DFT results

indium gallium zinc oxide (R3m), lead incorporated on the indium sublattice (PbIn), ordered cell, q = +1, no phonon-electron scattering, n$_{def}$ = 1e20 cm⁻³, isotropic average by PBEsol (partly with r2SCAN force constants) + T-matrix and Boltzmann transport (remark: the same calculation in r2SCAN missed its lab check on dopants that give free carriers; the real, disordered material conducts heat much less well) => lattice thermal conductivity κ$_L$ at 300 K in the mass-only approximation for defect scattering 20.1 W/m·K
zinc-blende InAs (F-43m), interstitial Al, charge +3, no free-carrier scattering by r2SCAN + T-matrix and Boltzmann transport (remark: this method missed its lab check on dopants that give free carriers; the defect's scattering is probably a little low; the host's gap nearly or wholly closes in this functional) => lattice contribution to the thermal conductivity at 300 K with 1 × 10¹⁷ defects per cm³ 24.1 W/m·K, phonon heat conductivity for 1 × 10¹⁸ defects per cubic centimetre at 300 K 23.8 W/m·K, 300 K lattice thermal conductivity at a defect density of 1E19 cm-3 21.1 W/m·K, phononic thermal conductivity at 300 K with 1 × 10²⁰ defects per cubic centimeter 13.5 W/m·K, lattice part of the thermal conductivity at 300 K with 1 × 10²¹ defects per cm³ 6.77 W/m·K
4H-silicon carbide, tantalum incorporated on the carbon sublattice (TaC), 4H lattice with 1·10²⁰ cm⁻³ Ta_C(k) centers, off-site geometry, +2 charge state, 1 unpaired electron each, ignoring phonon scattering by electrons and holes, average over x, y and z by PBEsol (partly with r2SCAN force constants) + T-matrix and Boltzmann transport (remark: the same calculation in r2SCAN missed its lab check on dopants that give free carriers; leaves out scattering by the defect's spin or reorientation; from a small supercell, whose images affect the defect strongly) => lattice thermal conductivity κ$_L$ at 300 K in the mass-only approximation for defect scattering 127 W/m·K
β-silicon nitride, potassium incorporated on the silicon sublattice (KSi), 1E20 defects/cm3 of charge -3, K shifted off its lattice site (interstitial-like, adjacent vacancy), no phonon scattering by carriers, direction-averaged by HSE06 (partly with r2SCAN force constants) + T-matrix and Boltzmann transport (remark: the same calculation in r2SCAN missed its lab check on dopants that give free carriers; this method makes the pure crystal's conductivity far too high; rough, as a distortion around the defect is nearly unstable) => lattice thermal conductivity κ$_L$ at 300 K in the mass-only approximation for defect scattering 190 W/m·K